First-principles data

r²SCAN+rVV10 gives the reaction RuO4 → RuO3* + O* at a full inhibitor layer of trimethylamine (bound by NMe3 → C3H8N* + ½ H2; 3.2 per nm²), less one molecule per cell, on clean (0001) surface of ruthenium (1.57 nm² supercell) (remark: an unconfirmed saddle) a reacting Ru-O distance at the transition state (shorter of two) of 2.04 Å and a reacting Ru-O distance at the transition state (longer of two) of 2.30 Å.

r²SCAN+rVV10 predicts that the reaction [C8H18O3P]* + Ru(tmm)(CO)3 → [C8H18O3P]Ru(tmm)(CO)2* + CO (Ru(tmm)(CO)3 = tricarbonyl(trimethylenemethane)ruthenium) at a full inhibitor layer of octylphosphonic acid (bound by OctPO3H2 + OH* → PC8H18O3* + H2O; 0.7 per nm²) on methyl-terminated amorphous SiO2 with residual OH (2.8 Si-CH3 and 1.4 OH per nm²), a model of SiOCH (1.45 nm² supercell) (remark: an unconfirmed saddle; one patch of a glass that a learned potential made; the slab may have a lower form) has a reacting Ru-O distance at the transition state of 2.73 Å and a reacting Ru-C distance at the transition state of 2.72 Å.

r²SCAN+rVV10 predicts that the reaction [C2H3O2]* + Ru(tmm)(CO)3 → [C2H3O2]Ru(tmm)(CO)2* + CO (Ru(tmm)(CO)3 = tricarbonyl(trimethylenemethane)ruthenium) at a full inhibitor layer of acetic acid (bound by AcOH + NH2* → C2H3O2* + NH3; 4.3 per nm²), less one molecule per cell, on amorphous Si3N4 surface with 4.3 NH2 nm⁻² and 4.3 NH nm⁻² (1.16 nm² supercell) (remark: an unconfirmed saddle; one patch of a glass that a learned potential made; the slab has a lower form) has a reacting Ru-O distance at the transition state of 2.68 Å and a reacting Ru-C distance at the transition state of 2.78 Å.

r²SCAN+rVV10 predicts that the reaction [CH3O]* + Ru(EtCp)2 → EtCp* + [CH3O]Ru(EtCp)* (Ru(EtCp)2 = bis(ethylcyclopentadienyl)ruthenium) at a full inhibitor layer of trimethoxy(phenyl)silane (bound by SiPh(OMe)3 → SiC8H11O2* + CH3O*; 1.1 per nm²), less one molecule per cell, on bare TiN(100) (1.78 nm² cell) (remark: an unconfirmed saddle; its electronic state is in doubt) has a reacting Ru-O distance at the transition state of 2.79 Å, a reacting C-Ti distance at the transition state of 2.84 Å, a reacting Ru-C distance at the transition state (shortest of 5) of 2.23 Å and a reacting Ru-C distance at the transition state (longest of 5) of 2.91 Å.